Calculated properties

Task: estimate the EAM (force field) result for NiCo4 (space group No. 71).
Answer: lowest optical phonon frequency at Γ (imaginary shown as negative) 114.0 cm⁻¹

Q: What does HSE06 give for Sn3MgPbSe2Te3 (space group No. 38) (+1% biaxial strain parallel to (001), zero out-of-plane strain)?
A: The calculated E_g (direct) is 0.674 eV.

Task: estimate the PET-OMat-S (machine-learned potential) result for δ-Ni2Al3 (space group P-3m1).
Answer: volume per atom 13.8 Å^3/atom

Q: What does r2SCAN give for Al5B2P2As5 (space group No. 160) ((0001) in-plane biaxial strain of +2%)?
A: The electron effective mass is 0.27 m_0.

Task: estimate the HSE06 result for SnCdPb2Te4 (space group No. 160) (uniaxially strained by -0.5% along [0001]) (remark: doubtful: the cell may not be fully relaxed).
Answer: average nearest-neighbor distance 3.151 Å, shortest Cd nearest-neighbour distance 3.055 Å and maximum distance from Cd to its first-shell neighbors 3.104 Å

Q: What does LAK give for SnAgRhMn (space group No. 216)?
A: The D(E) averaged from about 0.2 eV below to about 0.2 eV above E_F is 0.461 states/eV per atom, the average Fermi velocity is 7.013 10⁵ m/s, the spin polarization P close to the Fermi level is -9.03 % and the max. atomic spin moment m_s is 4.175 μ_B.

Q: What does PBEsol give for Ag3Au3In2 (space group C2) (+2% biaxial strain in the (001) plane)?
A: The mean biaxial stress (tension positive) is 1.649 GPa.

Task: estimate the LDA+SOC result for InAu2Zr3 (space group No. 123).
Answer: D(E) averaged from about 0.2 eV below to about 0.2 eV above E_F 0.891 states/eV per atom